DFT results

[r2SCAN on r2SCAN+rVV10 geometries] F-covered α-cristobalite SiO₂(101) (F coverage = 4.9 nm⁻²), N atom (in C6H18N3Zr; bonded to 2 C and Zr; one of 2 alike) of reacted Zr(NMe2)4 (split into C6H18FN3Zr (with F from the slab, on O and Si) and C2H6N (on Si)), 0.61 nm⁻² coverage (remark: other products may be lower): Bader effective charge of nitrogen in the ground state = -1.29 e, final-state partial charge on N from Bader analysis, including the charge of the core hole = -1.21 e, screening electrons gained by the adsorbate with the core hole (Bader count, which overstates charge transfer) = 0.12, peak-to-peak variation of the initial-state nitrogen 1s shift among like atoms = 0.21 eV
[PBEsol] bare Ru(0001), band of the wag of H bonded to B and Ru (the lower in wavenumber of 2 such; one mode per cell) at the reacting site after the step BH3 → BH2* + H*, 1.0 nm² cell (remark: not checked against measurements; the product may have lower forms): absolute IR intensity A per cell (E-field perpendicular to the surface) = 0.0 km/mol
[ωB97M-V//ωB97X-D3(BJ)] the reactant complex of the gas-phase protolysis GaF3 + CH3C(O)OH → Ga(CH3C(O)O)F2 + HF, singlet (remark: not checked against measurements): relative enthalpy at 298 K (vs. separated reactants) = -156.6 kJ mol⁻¹
[PBEsol] Janus monolayer Si₂SSe of SnS type with Si–S in the top sublayer and Si–Se in the bottom sublayer, nonpolar reference, at the polar phase's lattice (remark: not checked against measurements; the gap closes away from the polar form, so it's sensitive to the k-mesh; the gap closes, so it's sensitive to the k-mesh): ΔE vs. the polar structure = 412.12 meV per 4-atom cell